compound & symmetry & case & functional & remark & highest-frequency Γ mode without LO–TO splitting [cm⁻¹] \\
\hline
orthorhombic Al$_4$PtCoCu$_2$ & Cmmm & - & MACE-MPA-0 (machine-learned potential) & doubtful: it relaxed to a cell whose proportions differ from the given one's by over 8%; without LO-TO splitting & 334 \\
RbLaCuO3 & Imm2 & - & PW91 & without LO-TO splitting & 504 \\
IrRh2Al & P4/mmm & - & PET-OMat-S (machine-learned potential) & without LO-TO splitting & 319 \\
half-Heusler LiCdP & F-43m & - & GGA-PBEsol & without LO-TO splitting & 293 \\
RbNaHI & P4mm & +2% uniaxial strain along [001], other dimensions held & GGA-PBE & without LO-TO splitting & 734 \\
In3GaSe4 & P3m1 & +1% uniaxial strain along [0001], other dimensions held & PET-OMAD-S+D3(BJ) (machine-learned potential) & without LO-TO splitting & 260 \\
rock-salt YSb & Fm$\bar{3}$m & - & GGA-PBEsol & without LO-TO splitting & 169 \\
tetragonal PtS & - & - & MACE-MPA-0 (machine-learned potential) & without LO-TO splitting & 394 \\